Simulation summary

Crystal & Symmetry & Case & Method & Remark & Result \\
\hline
monoclinic hafnium oxide & - & substitutional mercury on the hafnium site, net spin 1 μB at charge -3 and 0 μB at charge -4, in a metastable form at charge -3 & HSE06 & one charge is never the lowest (negative U); it has rearranged away from the named sites; the host also self-traps holes; such values missed their lab check & free-to-bound emission linewidth at 0 K (hole capture in charge state -4) 0.45 eV \\
β-Si3N4 & P63/m & P on Si's site next to interstitial H, net spin 0 μB at charge +2 and 1 μB at charge +1, in a metastable form at charge +1 & DD-r2SCAN & one charge is never the lowest (negative U); the pair isn't bound at some charges; such values missed their lab check & 0 K emission peak width (FWHM) for capture of a CBM electron by the +2 charge state 0.45 eV; free-to-bound emission linewidth at 0 K (hole capture in charge state +1) 0.85 eV \\
wurtzite zinc oxide & - & defect pair of an oxygen monovacancy and an oxygen monovacancy, net spin 1 μB at charge +1 and 0 μB at charge 0 & HISS & one charge is never the lowest (negative U); the pair isn't bound at some charges; such values missed their lab check & free-to-bound emission linewidth at 0 K (hole capture in charge state 0) 0.36 eV \\
bixbyite indium oxide & - & substitutional molybdenum on the indium site, on the In site with 6 O neighbours at a mean 2.19 Å, net spin 0 μB at charge +3 and 1 μB at charge +2 & HISS & such values missed their lab check & 0 K emission peak width (FWHM) for capture of a CBM electron by the +3 charge state 0.54 eV \\
baddeleyite (zirconia) & - & substitutional osmium on the zirconium site, net spin 2 μB at charge +2 and 3 μB at charge +1 & HSE06 & a lower electronic state was found; such values missed their lab check & 0 K emission peak width (FWHM) for capture of a CBM electron by the +2 charge state 0.57 eV \\
α-gallium nitride & - & substitutional iridium on the gallium site, net spin 1 μB at charge +1 and 2 μB at charge 0 & HISS & such values missed their lab check & 0 K emission peak width (FWHM) for capture of a CBM electron by the +1 charge state 0.44 eV \\
cubic diamond (carbon) & - & molybdenum substitutional, net spin 1 μB at charge +1 and 2 μB at charge 0 & HISS & such values missed their lab check & 0 K emission peak width (FWHM) for capture of a CBM electron by the +1 charge state 0.23 eV; free-to-bound emission linewidth at 0 K (hole capture in charge state 0) 0.15 eV \\
silicon-I & - & defect pair of an interstitial hydrogen atom and a palladium substitutional, net spin 0 μB at charge +1 and 1 μB at charge 0 & HISS & such values missed their lab check & 0 K emission peak width (FWHM) for capture of a CBM electron by the +1 charge state 0.09 eV; free-to-bound emission linewidth at 0 K (hole capture in charge state 0) 0.12 eV \\